[r2SCAN+rVV10] monoclinic C10H8Cl2Cu2N2 (P21/c, No. 14): layer thickness d (between outermost atomic centres) = 4.66 Å, d_interlayer (bulk) = 5.60 Å, min. interlayer contact length = 2.63 Å
[r2SCAN+rVV10] tetragonal BaNiZn (P4/nmm, No. 129): layer thickness d (between outermost atomic centres) = 4.81 Å, relaxation strain of the exfoliated layer = -1.3 %, d_interlayer (bulk) = 8.04 Å, min. interlayer contact length = 4.58 Å
[r2SCAN+rVV10] Sr(SH)2 (P-3m1): layer thickness d (between outermost atomic centres) = 5.42 Å, relaxation strain of the exfoliated layer = 0.3 %, d_interlayer (bulk) = 5.84 Å, min. interlayer contact length = 2.70 Å
[r2SCAN+rVV10] rhombohedral InSbTe3 (R3m, No. 160): layer thickness d (between outermost atomic centres) = 7.10 Å, relaxation strain of the exfoliated layer = -0.4 %, d_interlayer (bulk) = 10.14 Å, min. interlayer contact length = 3.93 Å
[r2SCAN+rVV10] orthorhombic GeTeSe (Pmm2, No. 25): layer thickness d (between outermost atomic centres) = 3.17 Å, d_interlayer (bulk) = 5.90 Å, min. interlayer contact length = 3.77 Å
[r2SCAN+rVV10] monoclinic Mg3In2F8 (C2/m, No. 12): layer thickness d (between outermost atomic centres) = 5.10 Å, d_interlayer (bulk) = 6.82 Å, min. interlayer contact length = 3.46 Å
[r2SCAN+rVV10] triclinic C12H18Cu4I4N4 (P-1, No. 2): layer thickness d (between outermost atomic centres) = 5.87 Å, d_interlayer (bulk) = 6.41 Å, min. interlayer contact length = 2.39 Å
[r2SCAN+rVV10] rhombohedral Zr2CBi2 (R-3m, No. 166): layer thickness d (between outermost atomic centres) = 7.49 Å, relaxation strain of the exfoliated layer = 0.0 %, d_interlayer (bulk) = 11.28 Å, min. interlayer contact length = 4.26 Å
[r2SCAN+rVV10] LuOCl (R-3m): layer thickness d (between outermost atomic centres) = 6.23 Å, relaxation strain of the exfoliated layer = 0.0 %, d_interlayer (bulk) = 9.24 Å, min. interlayer contact length = 3.69 Å
[r2SCAN+rVV10] monoclinic C4H9CuNO3 (P21/c, No. 14): layer thickness d (between outermost atomic centres) = 8.55 Å, d_interlayer (bulk) = 8.17 Å, min. interlayer contact length = 2.37 Å
[r2SCAN+rVV10] monoclinic ordered Ba1.5Sr0.5Pd (C2/m, No. 12): layer thickness d (between outermost atomic centres) = 3.52 Å, d_interlayer (bulk) = 7.25 Å, min. interlayer contact length = 4.65 Å
[r2SCAN+rVV10] monoclinic PdV2Se2S4 (C2/m, No. 12): layer thickness d (between outermost atomic centres) = 3.40 Å, d_interlayer (bulk) = 5.90 Å, min. interlayer contact length = 3.46 Å
[r2SCAN+rVV10] C4H8BF4LiO (P21/c): layer thickness d (between outermost atomic centres) = 8.28 Å, d_interlayer (bulk) = 7.84 Å, min. interlayer contact length = 2.33 Å
[r2SCAN+rVV10] tetragonal BaSrRu2Si2 (P4mm, No. 99): layer thickness d (between outermost atomic centres) = 4.95 Å, relaxation strain of the exfoliated layer = 0.0 %, d_interlayer (bulk) = 8.86 Å, min. interlayer contact length = 4.83 Å
[r2SCAN+rVV10] monoclinic Ca2Ni (C2/m, No. 12): layer thickness d (between outermost atomic centres) = 4.60 Å, d_interlayer (bulk) = 7.27 Å, min. interlayer contact length = 3.93 Å
[r2SCAN+rVV10] trigonal beryllium sulphide (BeS) (P-3m1, No. 164): layer thickness d (between outermost atomic centres) = 2.79 Å, relaxation strain of the exfoliated layer = 0.0 %, d_interlayer (bulk) = 6.07 Å, min. interlayer contact length = 3.85 Å
[r2SCAN+rVV10] monoclinic Al2Si2O5(OH)4 (Cc, No. 9): layer thickness d (between outermost atomic centres) = 5.26 Å, d_interlayer (bulk) = 7.13 Å, min. interlayer contact length = 1.93 Å
[r2SCAN+rVV10] trigonal AsPoBr (P3m1, No. 156): layer thickness d (between outermost atomic centres) = 3.35 Å, relaxation strain of the exfoliated layer = -0.7 %, d_interlayer (bulk) = 6.20 Å, min. interlayer contact length = 3.55 Å
[r2SCAN+rVV10] trigonal aluminium selenide (Al2Se3) (P3m1, No. 156): layer thickness d (between outermost atomic centres) = 6.20 Å, relaxation strain of the exfoliated layer = 0.0 %, d_interlayer (bulk) = 9.42 Å, min. interlayer contact length = 3.89 Å
[r2SCAN+rVV10] monoclinic NaRhBr4 (C2/m, No. 12): layer thickness d (between outermost atomic centres) = 2.97 Å, d_interlayer (bulk) = 5.76 Å, min. interlayer contact length = 3.62 Å
[r2SCAN+rVV10] YPSe4 (P-1): layer thickness d (between outermost atomic centres) = 5.52 Å, d_interlayer (bulk) = 7.11 Å, min. interlayer contact length = 3.65 Å
[r2SCAN+rVV10] orthorhombic InAsSe (Pnma, No. 62): layer thickness d (between outermost atomic centres) = 3.49 Å, d_interlayer (bulk) = 5.50 Å, min. interlayer contact length = 3.58 Å
[r2SCAN+rVV10] triclinic C20H20N2O8Zn (P-1, No. 2): layer thickness d (between outermost atomic centres) = 5.32 Å, d_interlayer (bulk) = 4.21 Å, min. interlayer contact length = 1.93 Å
[r2SCAN+rVV10] AgSbS3 (R-3): layer thickness d (between outermost atomic centres) = 3.03 Å, relaxation strain of the exfoliated layer = -0.2 %, d_interlayer (bulk) = 6.02 Å, min. interlayer contact length = 3.60 Å
[r2SCAN+U+rVV10] monoclinic V3IBr7 (Cm, No. 8): layer thickness d (between outermost atomic centres) = 3.30 Å, d_interlayer (bulk) = 6.24 Å, min. interlayer contact length = 3.78 Å
[r2SCAN+rVV10] rhombohedral IrSF (R3m, No. 160): layer thickness d (between outermost atomic centres) = 2.32 Å, relaxation strain of the exfoliated layer = 0.0 %, d_interlayer (bulk) = 4.89 Å, min. interlayer contact length = 3.20 Å
[r2SCAN+rVV10] hexagonal titanium(IV) selenide (TiSe2) (P63mc, No. 186): layer thickness d (between outermost atomic centres) = 3.05 Å, relaxation strain of the exfoliated layer = 0.0 %, d_interlayer (bulk) = 6.20 Å, min. interlayer contact length = 3.76 Å
[r2SCAN+rVV10] NaU2O2Br6 (Immm): layer thickness d (between outermost atomic centres) = 3.80 Å, d_interlayer (bulk) = 6.45 Å, min. interlayer contact length = 3.85 Å
[r2SCAN+rVV10] La3P2 (P-3m1): layer thickness d (between outermost atomic centres) = 6.68 Å, relaxation strain of the exfoliated layer = -0.2 %, d_interlayer (bulk) = 10.35 Å, min. interlayer contact length = 4.34 Å
[r2SCAN+U+rVV10] trigonal Mo2SbO8 (P-3m1, No. 164): layer thickness d (between outermost atomic centres) = 6.93 Å, relaxation strain of the exfoliated layer = -0.2 %, d_interlayer (bulk) = 5.74 Å, min. interlayer contact length = 3.13 Å
[r2SCAN+rVV10] monoclinic Ag2ZrTe3 (P21/m, No. 11): layer thickness d (between outermost atomic centres) = 3.87 Å, relaxation strain of the exfoliated layer = 0.0 %, d_interlayer (bulk) = 6.82 Å, min. interlayer contact length = 3.87 Å
[r2SCAN+rVV10] KC6HO4Cl2·2H2O (P21/c): layer thickness d (between outermost atomic centres) = 9.67 Å, d_interlayer (bulk) = 9.73 Å, min. interlayer contact length = 1.65 Å